Computed values

Calculations on a neutral aluminum-site vacancy (4-fold site) in Al6Zn2Rh in #157 (vs. pure elements, 27 atoms/cell) with DFT (r2SCAN) yield a formation energy of 1.2 eV.
With DFT (r2SCAN), we obtain for normal spinel magnesium orthostannate in #227 a longitudinal speed of sound in a polycrystal of 7.291 km/s, a transverse speed of sound in a polycrystal of 3.900 km/s and an elastic Debye temperature of 579.2 K. In the lab, it shows a longitudinal speed of sound of 6.83 km/s (spinel, polycrystal) and a transverse speed of sound of 3.91 km/s (spinel, polycrystal).
With DFT (r2SCAN), we obtain for a (1 0 0)-oriented surface of titanium monosulfide in #109 (11.2 Å thick film) a surface energy of 1.9 J/m².
Calculations on a gold atom occupying a silver lattice site in Ag2K3F7 in #68 (1 out of 4) with vdW-DF2 (remark: doubtful: it includes the strain energy of another functional's geometry) yield a substitution energy of 1.1 eV.
Calculations on a (1 0 0)-oriented surface of Zn2HgMg2Te5 in #44 (8.9 Å thick film) with DFT (PBEsol) yield an electron affinity of 3.7 eV.
Calculations on a chromium atom occupying a molybdenum lattice site in NiMoP in #62 (1 out of 8) with hybrid DFT (HSE06) (remark: doubtful) yield a substitution energy of -0.3 eV.
Calculations on a (10-10)-oriented surface of Ni3Ti3Ge2Si in #189 (16.0 Å thick film) with DFT (r2SCAN) yield a work function of 3.7 eV.
With hybrid DFT (HSE06), we obtain for the (110) surface of TiTaIr2 in P4/mmm (4.1 Å film) a density of states within about 0.2 eV of the Fermi level of 0.810 states/eV per atom.
Calculations on Ge substituting for As in CoAsO4 in Pnc2 (1 in 4) with DFT (r2SCAN) yield a lattice constant a of 4.736 Å, a lattice constant b of 4.236 Å, a lattice constant c of 5.251 Å, a mean distance from the doped site to its 6 nearest neighbours of 1.884 Å and a change in volume per atom of -0.049 %.
With r2SCAN+rVV10, we obtain for a neutral Se vacancy (next to 3 Mo) in NbMoS2Se2 in Imm2 (24-atom cell) a density of states within about 0.4 eV of the Fermi level of 0.450 states/eV per atom.
With hybrid DFT (HSE06), we obtain for a (1 0 0)-oriented surface of InAg2BS4 in #82 (13.9 Å thick film) a theoretical smallest direct gap of 2.370 eV.
With PET-OMat-S (machine-learned potential), we obtain for a manganese atom occupying a magnesium lattice site in La2MgN2 in #139 (1 out of 5) a substitution energy of 0.2 eV.